Simulation summary

Formula	Space group	System	Theory	Remark	Result
HF-induced cleavage of the Si-C bond of SiF3-C2H5 in water (cluster model of an as-deposited or plasma-treated low-k film)	-	associative attack at 1 molar etchant, with 3 more water molecules included explicitly	r²SCAN-D4/SMD//B3LYP-D4	this method missed its lab check	Gibbs free energy barrier at 25 °C (largest rise from the reactants or any preceding minimum) 118.7 kJ mol⁻¹; log10(k_Eyring/s⁻¹) per bond at 25 °C with 1 mol/L etchant -8.0
Hf(NH2)Br4* dissociation to Hf(NH2)Br3* + Br* on the HfN(100) surface exposing both Hf and N	-	-	harmonic transition-state theory on r²SCAN+rVV10//rev-vdW-DF2	the same calculation in rev-vdW-DF2 missed its lab check on barriers	log10(k1/s⁻¹), forward step, T = 200 °C 7.2; log10(k1/s⁻¹), forward step, T = 300 °C 8.1; log10(k1/s⁻¹), forward step, T = 400 °C 8.8; log10 of the reverse rate constant in s⁻¹ at 300 °C, per site at unit coverages 1.9
monoclinic HfO2	No. 14	defect pair of substitutional Si on the Hf site and substitutional F on the O site (Si_Hf–F_O), S = 1/2 center of charge 0 and roughly C1 symmetry, on the O site coordinated by 3 Hf at 2.08 Å on average	HSE06	-	combined contribution of all fluorine atoms to the net spin magnetisation 0.05 electrons; combined contribution of all hafnium atoms to the net spin magnetisation 0.04 electrons; combined contribution of all oxygen atoms to the net spin magnetisation 0.31 electrons; combined contribution of all silicon atoms to the net spin magnetisation 0.60 electrons
clean (111) facet of Cu2O	-	etch step CH2F2(g) → CH2F (on 1 Cu) + F (on 1 Cu), with the surface's Cu-Cu and Cu-Cu formed (CH2F2 breaking its C-F bond), computational cell spanning 1.24 nm² in the surface plane	r²SCAN+rVV10	the saddle covers only a later part of the step; the surface is metastable, as it has a lower form	ZPE correction to Ea (adsorbed state → TS) -0.06 eV; ZPE correction to ETS (referenced to the separated reactants) -0.05 eV